Calculated properties

ZrSn2S6 in R-3 by vdW-DF (remark: without LO-TO splitting) -> ω_max(Γ) 303 cm-1
CdPtH6 (cadmium platinum hydride) in R-3 by WC (remark: without LO-TO splitting) -> ω_max(Γ) 2093 cm-1
BeCdHgS3 (beryllium cadmium mercury sulfide) in Cm by PET-OMAD-S+D3(BJ) (machine-learned potential) (remark: without LO-TO splitting) -> ω_max(Γ) 562 cm-1
Ag2CdGeS4 in I-4, +1.5% biaxial strain in the (001) plane by MACE-MPA-0 (machine-learned potential) (remark: without LO-TO splitting) -> ω_max(Γ) 330 cm-1
Cd3SnS3Se in R3m by PET-OMAD-S (machine-learned potential) (remark: without LO-TO splitting) -> ω_max(Γ) 238 cm-1
intermetallic Ta3W2V in P4/mmm by SevenNet-l3i5 (machine-learned potential) (remark: without LO-TO splitting) -> ω_max(Γ) 232 cm-1
Sc2PtAg in P4/mmm by PET-OMat-S (machine-learned potential) (remark: without LO-TO splitting) -> ω_max(Γ) 248 cm-1
LiCaCO3F in P-6m2 by PBEsol (remark: without LO-TO splitting) -> ω_max(Γ) 1440 cm-1
MgS2O6 in R3 by optB88-vdW (remark: without LO-TO splitting) -> ω_max(Γ) 1122 cm-1
YGaH6 (yttrium gallium hydride) in R-3m, (0001) biaxial strain, ε = +2% by PBEsol (remark: without LO-TO splitting) -> ω_max(Γ) 1480 cm-1
AlInPBi in Pmm2 by PBEsol (remark: without LO-TO splitting) -> ω_max(Γ) 355 cm-1
In2GaBBi2Sb2 in Pmm2 by r2SCAN (remark: without LO-TO splitting) -> ω_max(Γ) 475 cm-1